Computed values

crystal	symmetry	method	remark	mixing energy relative to Fr3HF2 and Fr3HBr2 in the P-3m1 structure [meV atom⁻¹]
BrF3Fr6H2	Cm	HSE06	doubtful: the cell and its end members may not have kept one structure	27.47